Compound  Functional  Remark  Thermochemical threshold at 0 K [eV]
polar dissociation of an isolated BF(OH)2 molecule to B(OH)2⁺ and F⁻ by electron impact  CCSD(T)//ωB97X-D3(BJ)  not checked against measurements  10.70
the gas-phase dissociative electron attachment e⁻ + Rh(NH2) → Rh⁻ + NH2  r²SCAN-D4//ωB97X-D3(BJ)  not checked against measurements; an atom's spin-orbit lowering may be too small  1.56
dissociative electron capture by gaseous MoO2Cl2 to give MoO2Cl⁻ and atomic chlorine  B2GP-PLYP-D3(BJ)//ωB97X-D3(BJ)  not checked against measurements; a ground state's spin is unsure  2.08
MgH + H⁻ channel of DEA to gaseous MgH2  CCSD(T)//ωB97X-D3(BJ)  not checked against measurements  2.27